{"formula": "TiSn7O16", "sg": "Immm", "xc": "r²SCAN", "elastic constant (C44) [GPa]": 99.1, "elastic constant (C55) [GPa]": 105, "elastic constant (C66) [GPa]": 40.4}
{"formula": "Pd3PtAs2", "sg": "Cmc21", "xc": "HSE06", "calculated band gap [eV]": 0.00}
{"formula": "Sr2ZnRhO6", "sg": "I4/m", "xc": "r²SCAN", "electron density of states mass [m_e]": 2.2, "effective density of conduction states at 300 K [per cm³]": 8.2e+19, "distance to the next conduction band of its spin [eV]": 0.24, "hole mass [m_e]": 2.5, "hole density of states mass [m_e]": 2.4, "effective density of valence states at 300 K [per cm³]": 9.6e+19}
{"formula": "Sc3CrS6", "sg": "R-3", "xc": "r2SCAN shifted to the HSE06 gap", "calculated onset above band gap [eV]": 0.32, "onset of direct absorption at 10 per μm [eV]": 2.23, "direct absorption at 589 nm [per μm]": 6.6, "efficiency of an ideal solar cell 0.5 μm thick by direct absorption [%]": 18.7}